Compound; Symmetry; Theory; Remark; Mixing enthalpy with respect to P4/mmm SrCa2NSb and P4/mmm SrBa2NSb [meV atom⁻¹]
Ba3 Ca1 N2 Sb2 Sr2; #69; CAM-B3LYP; doubtful: it includes the strain energy of another functional's geometry; 22.02